Computed values

[HSE06] diamond cubic Si (Fd-3m), interstitial Rh, charge 0, spin 1/2, about C2v symmetry (remark: sensitive to the k-mesh): total rhodium spin population = 0.49 electrons, total silicon spin population = 0.51 electrons